1. Hf₂S (space group P6₃/mmc), -1.2% uniaxial strain along [11-20]: GGA-PBEsol (remark: doubtful) density of states within about 0.2 eV of the Fermi level 0.476 states/eV per atom
2. A15-type V₃Ge, -1.2% uniaxial strain along [110]: r²SCAN density 7.067 g/cm³, mean distance to the nearest neighbour 2.426 Å, shortest distance from Ge to its first shell of neighbours 2.641 Å, longest distance from Ge to its first shell of neighbours 2.651 Å, mean transverse strain 0.458 %
3. Mn₂CoSn (space group F4̄3m), -2% biaxial strain in the (111) plane: WC density of states within about 0.2 eV of the Fermi level 1.318 states/eV per atom, mean Fermi velocity 2.101 10⁵ m/s
4. Lu₂Zr₂S₇ (space group Fd3̄m): GGA-PBEsol shear modulus (Hill average) 24.58 GPa, Young's modulus (Hill average) 67.21 GPa, elastic constant C11 140.4 GPa, elastic constant C12 56.19 GPa, elastic constant C44 16.88 GPa
5. SrMg₂P₂ (space group P3̄m1): r²SCAN lowest optical phonon at the zone centre (negative if imaginary) 129.8 cm⁻¹, mean lattice thermal conductivity at 300 K 7.644 W/(m K), lattice thermal conductivity across the c axis at 300 K 8.321 W/(m K), lattice thermal conductivity along the c axis at 300 K 6.291 W/(m K), mean lattice thermal conductivity at 300 K with a single isotope of each element 7.758 W/(m K)
6. CdHgZn₂Se₄ (space group Cm): Stillinger-Weber (force field) bulk modulus 59 GPa
7. HfAl₂ (space group P6/mmm): PET-OMat-S (machine-learned potential) highest zone-centre vibration of the computed cell 408.7 cm⁻¹
8. Ir₅RhCo₄ (space group Amm2): GGA-PBEsol density 17.25 g/cm³, mean distance to the nearest neighbour 2.561 Å, lattice constant a 3.732 Å, lattice constant b 3.733 Å, lattice constant c 17.96 Å, mean distance from Rh to its 12 nearest neighbours 2.633 Å